N on O's site in amorphous In-Zn oxide (In:Zn = 1:2), mean over sites, Fermi level at the conduction band minimum, against ½N2 and ½O2 by DD-PBE0 (remark: a learned potential made the glass; not checked against measurements, and a related check on crystals missed; a single hole may be bound too weakly) → formation energy (charge 0) 4.68 eV
wurtzite ZnO [P63mc], V_Zn–Si_Zn center, charge +1, spin 1/2, about C1 symmetry, nucleus: Zn with 4 O at 1.94 to 2.00 Å, 2.0 Å from the atom with the most spin, the lower in isotropic coupling's size of 2 such by PBEsol on HSE06 geometries (remark: the isotropic part lacks core polarization) → isotropic ⁶⁷Zn hyperfine coupling a -13.6 MHz, axial ⁶⁷Zn hyperfine coupling b (A∥ = a + 2b) -1.74 MHz
gas-phase ion-pair formation e⁻ + RhCp(CO)2 → RhCp(CO)⁻ + CO⁺ + e⁻ by ωB97M-V//ωB97X-D3(BJ) (remark: not checked against measurements) → thermochemical threshold energy at 0 K 14.90 eV
hydroxylated m-ZrO2(-111) surface (4.5 bridging OH/nm²), reaction [C4H8O]H* + MoO2Cl2 → [C4H8O]MoO2Cl* + HCl at a full inhibitor layer of butanal (bound by butanal + H* → C4H9O*; 3.0 per nm²), 1.33 nm² slab cell, gas phase at 10 Pa by transition-state theory on HSE06-D3(BJ)//r2SCAN+rVV10 (remark: not checked against measurements; with estimated vibrations) → Arrhenius activation energy of the reaction from the adsorbed state (400 °C) 0.34 eV, log10 of the rate constant of the reaction from the adsorbed state in s⁻¹ (400 °C) 10.7, log10 of the reverse rate constant in s⁻¹ (400 °C) 7.8, log10 of the reaction probability per collision (400 °C) 0.0
dimerized (100) surface of Si0.5Ge0.5 with (2×1) periodicity and one hydrogen atom adsorbed on each dimer atom, O atom (bonded to 2 Si of the surface) of reacted N2O (split into N2 (with no bond to the surface) and O (on Si)), adsorbed at an areal density of 0.82/nm² by r2SCAN on r2SCAN+rVV10 geometries (remark: one random arrangement of the alloy; other products may be lower) → Bader charge of O (ground state) -1.65 e, Bader charge of O (with the core hole, counting its charge) -0.98 e, adsorbate's gain of Bader electrons with the core hole (which overstates the charge transfer) 0.32
Mo(110) clean surface, reaction NH3 → NH2* + H* (dissociative adsorption), periodic surface cell, 1.12 nm² by r2SCAN+rVV10 (remark: not checked against measurements) → adsorption energy before reaction (negative if bound) -1.22 eV, reaction energy (from the separated reactants to the product) -2.04 eV, reaction energy (from the separated reactants to the product, at the best site found) -2.13 eV
amorphous indium gallium zinc oxide with an atomic ratio of In:Ga:Zn = 1:3:2, Zn atom (neighbours O at 1.92, 1.96 and 1.98 Å; H at 1.76 Å; nearest metal Ga at 2.96 Å; 1.76 Å from the defect) at interstitial H (charge -1; as H on metal; nearest metals Zn at 1.8 Å, In at 1.8 Å, Ga at 2.6 Å, Zn at 2.9 Å and Zn at 3.0 Å) by HSE06 ΔSCF on r2SCAN geometries (remark: not checked against measurements; a learned potential made the glass; usually not the lowest form at this charge; without the cell's charged background, about 0.2 eV higher per unit of positive charge) → core-level Zn 2p binding-energy shift (relative to its element's mean in the defect-free film) -0.22 eV
amorphous indium gallium zinc oxide with an atomic ratio of In:Ga:Zn = 1:1:4, Zn atom (bonded to 4 O; 2.79 Å from the defect) at interstitial H (charge -1; as H on metal; nearest metals Zn at 1.6 Å, Zn at 1.9 Å, Zn at 2.6 Å, Zn at 2.8 Å and Zn at 2.9 Å) by r²SCAN (remark: such values missed their lab check; a learned potential made the glass; usually not the lowest form at this charge; includes a lasting rearrangement of the glass; the sign means little, as η is near 1) → quadrupole coupling C_Q of ⁶⁷Zn -13.7 MHz, field-gradient asymmetry η 0.93